DFT results

Task: estimate the r²SCAN result for a C atom occupying an O lattice site (C(O)) in rutile GeO₂.
Answer: dNN(C–O) at q = +6 1.26 Å, off-center distance of the C dopant, charge state +6 1.64 Å, dNN(C–O) at q = +4 1.40 Å and off-center distance of the C dopant, charge state +4 1.85 Å